Computed values

formula, symmetry, system, theory, result
Cl2NiO2Sr2, "I4/mmm, #139", -, DFT-PBE, crystallographic density Dx 4.33 g cm⁻³; energy relative to competing phases 56 meV/atom; cohesive energy Ec 4.52 eV atom⁻¹; DOS(EF) 0.36 per eV per atom
CrCoSiP, P21, no spin, DFT-r2SCAN, bulk elastic modulus 192 GPa
CsMn2O6Sn, "Pm, #6", -, DFT-PBE, maximum local magnetic moment 3.10 μB; magnetization 0.00 T; FM stabilisation energy against the most favourable competing order -31 meV per magnetic atom
MgB2O4, P21/c, -, DFT-r2SCAN, average volume per atom 9.3 A^3/atom